Calculated properties

With r2SCAN+U, we obtain for Sr₃InCrO₆ (R3̄c) a wavenumber shift per unit pressure of the highest-lying mode of 4.6 cm-1/GPa, a Gruneisen parameter of the highest phonon mode of 0.92, a smallest Gruneisen parameter of phonon modes at 50 cm-1 and above of 0.7 and a volumetric elastic modulus of 119 GPa.
With r2SCAN meta-GGA, we obtain for CaCuF₄ (I4/mcm) a wavenumber shift per unit pressure of the highest-lying mode of 5.7 cm-1/GPa, a Gruneisen parameter of the highest phonon mode of 0.97, a smallest Gruneisen parameter of phonon modes at 50 cm-1 and above of -0.8 and a volumetric elastic modulus of 87 GPa.
Calculations on Sc₄ZrN₄ (I4/m) with r2SCAN meta-GGA yield a wavenumber shift per unit pressure of the highest-lying mode of 3.5 cm-1/GPa, a Gruneisen parameter of the highest phonon mode of 1.14, a smallest Gruneisen parameter of phonon modes at 50 cm-1 and above of 0.88 and a volumetric elastic modulus of 176 GPa.
With r2SCAN+U, we obtain for Ba₂MnO₃ (C2/c) a wavenumber shift per unit pressure of the highest-lying mode of 6.9 cm-1/GPa, a Gruneisen parameter of the highest phonon mode of 0.83, a smallest Gruneisen parameter of phonon modes at 50 cm-1 and above of 0.28 and a volumetric elastic modulus of 72 GPa.